DFT results

| Compound | Symmetry | Case | Method | Remark | Result |
|---|---|---|---|---|---|
| HfO2 | Pca21 | La on Hf's site next to Mg on Hf's site | HSE | the host may rearrange around La_Hf–Mg_Hf(+1); the host may rearrange around Mg_Hf(+1) | binding energy (positive if they attract) (La_Hf(0) + Mg_Hf(+1) → La_Hf–Mg_Hf(+1)) 1.06 eV |
| monoclinic ZrO2 | P21/c | Ge on Zr's site next to Y on Zr's site | HSE | - | binding energy (positive if they attract) (Ge_Zr(+1) + Y_Zr(-1) → Ge_Zr–Y_Zr(0)) 0.62 eV; binding energy (positive if they attract) (Ge_Zr(0) + Y_Zr(-1) → Ge_Zr–Y_Zr(-1)) 0.30 eV; binding energy (positive if they attract) (Ge_Zr(-2) + Y_Zr(-1) → Ge_Zr–Y_Zr(-3)) -0.22 eV |
| alpha-quartz silicon(IV) oxide | - | nitrogen-for-oxygen substitution neighboring a nitrogen-for-oxygen substitution | r²SCAN | the host may rearrange around N_O–N_O(0); N_O–N_O(0) may not be converged | binding energy (positive if they attract) (N_O(0) + N_O(0) → N_O–N_O(0)) 0.81 eV |